Computed values

an O vacancy with 2 H atoms added near the interface between HfO2 and Ge(001) (0.4 Å deep in a-HfO2 from interface 1 (top (001) surface of Ge)) was studied in DFT-HSE06 (remark: one site in one model; one charge is only metastable; the passivant doesn't stay bonded at the defect; includes a wider rearrangement of the stack; an unsure charge correction; this method missed its lab check), where its +4/+3 CTL with respect to the VBM of Ge equals -0.24 eV and its +4/+2 CTL with respect to the VBM of Ge equals -0.27 eV. Within HISS, a Ge dangling bond (backed by two O and one Ge) with P in place of the Ge near the interface of GeO2 on Ge(001) (model 2) (1.2 Å deep in a-GeO2, measured from interface 1) (remark: one site in one model; one charge is only metastable; the defect moves or rebonds away from this site; its depth differs with its charge; the same calculation in HSE06 missed its lab check) is found to have a +1/0 CTL with respect to the VBM of Ge of -0.04 eV.